First-principles data

Q: What does RPBE//rev-vdW-DF2 give for the reaction Al(Me-amd)(C2H5)* → Al(Me-amd)* + C2H5* on Al-terminated Ni2Al3(10-11) (Me-amd: N,N'-dimethylacetamidinate) (remark: the barrier may be far too high, as the top wasn't joined to the reactant; no saddle, as the path falls straight to the products)?
A: The energy barrier of the proposed pathway from the adsorbed reactant is 0.85 eV.

Q: What does HSE06 ΔSCF on r²SCAN geometries give for a complex of a Ga-for-Si substitution and a F-for-C substitution (GaSi–FC) in 4H-SiC (4H polytype, charge 0, on the Si site with 4 C at 1.89 to 1.90 Å and the C site with 4 Si at 1.89 Å, atom: F with 1 Si at 1.66 Å and 1 Ga at 2.07 Å, part of the defect) (remark: such values missed their lab check, which had only other elements)?
A: The F 1s core-level binding energy shift relative to substitutional F on the C site in charge state +1 is -1.11 eV.

Q: What does r²SCAN molecular dynamics give for the recoil ejection of AlCl2 from the surface of initially bare α-Al2O3(0001), then modified (O replaced by 2 Cl: 5.1 per nm²) (kick along the outward normal to the group AlCl2 as a whole, which has 2 Al-Cl bonds to the surface and whose Al lies 1.59 Å below the highest atom, 1.37 nm² cell at 0 K, one trajectory after a recoil of 4.294 eV, the departing fragment being the kicked atoms with any ligands that hung on them, less any that have broken away) (remark: may be off, as the trajectory didn't conserve energy well)?
A: The sum of the atomic-sphere magnetic moments of the departing fragment at 20.04 fs is 0.00 μ_B, the sum of the atomic-sphere magnetic moments of the departing fragment at 41.04 fs is 0.00 μ_B and the sum of the atomic-sphere magnetic moments of the departing fragment at 74.04 fs is 0.00 μ_B.

Q: What does r²SCAN give for polar orthorhombic (Pca21) HfO2 with Y on 3.12% of the cation sites and H on 1.56% of the anion sites (stress-free, one quasi-random Hf31YO63H cell, lowest unconstrained path found for polarization reversal in 32 formula units) (remark: not checked against measurements)?
A: The ferroelectric switching barrier is 65.8 meV per formula unit.

Task: estimate the HSE result for interstitial Ag (Agᵢ) in Al₇BN₈ (Cm) (ordered alloy) (remark: a lower state may be missing; this method missed its lab check on levels).
Answer: zero-phonon line for hole capture in charge state 0 3.54 eV, d_FC (hole capture, initial charge state 0) 1.41 eV, mean phonon energy ħω for hole capture at q = 0 79 meV, lower bound on the Huang–Rhys factor S for hole capture in charge state 0 17.8, classical activation energy for non-radiative capture of a hole by the defect with charge 0 0.80 eV and peak photon energy emitted if hole capture by the 0 charge state is radiative 2.13 eV

Task: estimate the optB88-vdW//rev-vdW-DF2 result for the AlI₂* + CuCl* → AlClI₂* + Cu* step on the (001) facet of the η2 phase of CuAl with Al/Cu termination, Miller indices referred to axes b < c < a (remark: the same calculation in rev-vdW-DF2 missed its lab check).
Answer: activation energy E_a (reference: reactants adsorbed separately) 0.38 eV

Task: estimate the binary-encounter-Bethe (BEB) theory on G0W0 levels//ωB97X-D3(BJ) result for gaseous ZnEt2(PMe3) (name: diethyl(trimethylphosphine)zinc) (remark: not checked against measurements).
Answer: electron energy at the ionization cross section maximum 74 eV

Q: What does r²SCAN+rVV10//rev-vdW-DF2 give for the reaction Co(tmeda)Cl2(g) + 2/7 (CH3)2NNH2(g) → Co(s) + 6/7 tmeda(g) + 1/7 CH3N(CH3)CHCHN(CH3)CH3(g) + 4/7 HCN(g) + 2 HCl(g) (tmeda: tetramethylethylenediamine) (remark: this method missed its lab check, putting depositions too far uphill)?
A: The reaction energy without zero-point or thermal corrections is 2.63 eV, the thermodynamic driving force as ΔG of reaction at 200 °C, each gas at 1 bar is 0.75 eV, the thermodynamic driving force as ΔG of reaction at 300 °C, each gas at 1 bar is 0.43 eV and the thermodynamic driving force as ΔG of reaction at 400 °C, each gas at 1 bar is 0.10 eV.

Task: estimate the r²SCAN+rVV10 result for rocksalt AlN co-doped with 4.17% Si on the cation sublattice and 4.17% C on the anion sublattice (fully relaxed, single Al₄₆Si₂C₂N₄₆ SQS) (remark: the same calculation in HSE06 missed its lab check).
Answer: calculated band gap (counting any defect levels) 4.45 eV

Q: What does r²SCAN+rVV10 give for one He atom in amorphous CaMgSi2O6 (at one cell's bottleneck, centred 1.92 Å from the nearest atom of the undisturbed glass, closest contact He to Ca 2.14 Å) (remark: not checked against measurements; a learned potential made the glass; bonds of the glass change; what the saddle joins is unconfirmed; the barrier is only a lower bound for its path)?
A: The permeation barrier (highest point on the lowest-barrier path through the glass, relative to the free gas) is 0.87 eV, the bottleneck energy of the easiest diffusion path through the glass, relative to the most stable site is 0.80 eV and the zero-point contribution to the permeation barrier is 0.06 eV.

Q: What does HSE give for a Cr-for-C substitution (CrC) in Si₂CN₄ (Aea2) (remark: less sure for a partly filled d or f shell; a charge may not be stable; the carriers may be the host's own; the host's gap may be too narrow; this method missed its lab check)?
A: The (2−/4−) CTL above the VBM is 5.66 eV and the (2−/4−) CTL below the CBM is 0.12 eV.

Task: estimate the HSE06 on r²SCAN geometries result for a Ga atom (bonded to 4 O and 1 H; to 6 O without the defect; 1.77 Å from the defect) at an O vacancy holding one H (charge -1; as H on metal; the missing O was bonded to 1 In, 2 Ga and 1 Zn; nearest metals Ga at 1.8 Å, In at 1.9 Å, Ga at 2.3 Å, Zn at 2.3 Å and Ga at 3.5 Å) in amorphous mixed oxide of indium, gallium and zinc in the atomic proportions 3:2:1 (remark: such values missed their lab check; a learned potential made the glass; metals trap two of the electrons, and in HSE06 such forms are almost never as stable as charge +1; the sign means little, as η is near 1).
Answer: quadrupole interaction constant C_Q of the ⁷¹Ga nucleus -12.1 MHz